Q: What does DFT-PBE give for Ti2WNiSi4 in Pm (+2.4% biaxial strain in the (001) plane)?
A: The density of states within about 0.2 eV of the Fermi level is 0.534 states/eV per atom.

Q: What does DFT-PBEsol give for RuCoNiSi6 in P3m1 (+1% biaxial strain in the (10-10) plane)?
A: The density of states within about 0.2 eV of the Fermi level is 0.376 states/eV per atom, the energy relative to the unstrained cell is 1.596 meV/atom and the mean in-plane stress, positive in tension is 1.988 GPa.

Q: What does DFT-PBEsol give for Fe2Pt3Co3 in P4mm?
A: The density of states within about 0.2 eV of the Fermi level is 0.831 states/eV per atom, the spin polarisation near the Fermi level is -35.86 % and the largest spin moment on one atom is 2.900 μB.

Q: What does DFT-PBE give for RuIrSi4 in P4/mmm?
A: The density of states within about 0.2 eV of the Fermi level is 0.564 states/eV per atom.

Task: estimate the DFT-PBE result for NbMn2Al in Fm-3m (+0.5% biaxial strain in the (001) plane).
Answer: density of states within about 0.2 eV of the Fermi level 0.763 states/eV per atom, mean Fermi velocity 2.271 10⁵ m/s, spin polarisation near the Fermi level -97.53 %, largest spin moment on one atom 1.184 μB, energy relative to the unstrained cell 0.569 meV/atom and mean in-plane stress, positive in tension 1.507 GPa

Task: estimate the AM05 result for LiAg2 in Fd-3m (+1% biaxial strain in the (001) plane).
Answer: density of states within about 0.2 eV of the Fermi level 0.316 states/eV per atom

Task: estimate the WC result for osbornite (TiN).
Answer: density of states within about 0.2 eV of the Fermi level 0.406 states/eV per atom and mean Fermi velocity 7.259 10⁵ m/s

Task: estimate the DFT-PBEsol result for B2 TiPt in Pm-3m (at 9 GPa).
Answer: density of states within about 0.2 eV of the Fermi level 1.344 states/eV per atom and mean Fermi velocity 4.134 10⁵ m/s

Q: What does revPBE give for FePd in Pm-3m (remark: not the ground state)?
A: The density of states within about 0.2 eV of the Fermi level is 1.369 states/eV per atom, the mean Fermi velocity is 2.828 10⁵ m/s, the spin polarisation near the Fermi level is -83.29 % and the largest spin moment on one atom is 3.153 μB.
In the lab, FePd (CuAu type, P4/mmm) shows an ordered moment of 2.9 μB (for Fe, ordered state).

Task: estimate the DFT (LDA) result for CoNiSi4 in P4/mmm (+2% biaxial strain in the (001) plane, other dimensions held).
Answer: density of states within about 0.2 eV of the Fermi level 0.200 states/eV per atom

Q: What does DFT-PBE give for LaNi2SnSi in I4mm?
A: The density of states within about 0.2 eV of the Fermi level is 0.778 states/eV per atom.

Task: estimate the DFT-PBEsol result for Hf3P2S3 in P-62m (+0.5% biaxial strain in the (0001) plane).
Answer: density of states within about 0.2 eV of the Fermi level 0.146 states/eV per atom